First-principles data

SiO2 (silica) in Ama2, biaxially strained by -2% in the (100) plane | GLLB-SC (remark: doubtful) | directional harmonic mean hole mass ⟨1/m_h*⟩⁻¹ 4.923 mₑ
AlGa2N3 in Immm, uniaxial strain ε = +0.5% along [001] | r2SCAN | directional harmonic mean hole mass ⟨1/m_h*⟩⁻¹ 0.593 mₑ | energy difference ΔE with respect to the unstrained lattice 0.356 meV per atom | axial stress under uniaxial loading (tensile positive) 2.248 GPa
Pb3ZnS4 in R-3m, at 6 GPa | r2SCAN | cell volume per atom 21.9 Å³ per atom
AlInN2 in Pmn2_1, at p = 3 GPa | MACE-MPA-0 (machine-learned potential) (remark: without LO-TO splitting) | highest optical phonon frequency at Γ 724 cm⁻¹
SSeZn2 in P-4m2, uniaxial strain ε = +1.2% along [001] | PBE | calculated lowest direct band-gap energy E_dir 1.440 eV
BiCuOTe in P4/nmm, uniaxial strain ε = +3% along [001] | PET-OMAD-S (machine-learned potential) | cell volume per atom 19.4 Å³ per atom
Mn3FeNi4 in P4/mmm, +2% biaxial strain in the (001) plane | PBEsol | total magnetic moment per atom 2.05 Bohr magnetons per atom
GeSi7 in I-42m, (001) biaxial strain, ε_∥ = -1.5%, ε_⊥ = 0 | Tersoff (force field) | energy difference ΔE with respect to the unstrained lattice 6.271 meV per atom | mean biaxial stress (tension positive) -3.403 GPa
GaP (gallium phosphide) in P4/mmm | SCAN | formation enthalpy 0.45 eV atom⁻¹; vs experiment: GaP (cubic, F-43m): formation enthalpy -102.5 kJ/mol (298 K)
Ta2O5 (tantalum pentoxide) in Cmmm, biaxially strained by +1% in the (100) plane | PBE | calculated band gap 2.24 eV; vs experiment: unstrained Ta2O5 (phase not stated): band gap 4.0 eV
InN4Sc3 in R-3m | PBE | single-crystal elastic constant C13 88.68 GPa | single-crystal elastic constant C33 378.8 GPa | single-crystal elastic constant C44 101.9 GPa | Poisson's ratio (Hill) 0.233 | longitudinal sound velocity v_l (polycrystalline) 8.132 km s⁻¹ | polycrystalline transverse sound velocity 4.798 km s⁻¹
Cd2Ge2SSeTe2 in Pmm2 | r2SCAN | formation enthalpy -0.31 eV atom⁻¹